DFT results

Mg4Mn5As6O24 [Pc], element: Mg by r2SCAN+U => energy relative to competing phases after complete removal of magnesium 125 meV per atom
MgMn2O4 [I41/amd], element: Mg by r2SCAN+U => energy relative to competing phases after complete removal of magnesium 67 meV per atom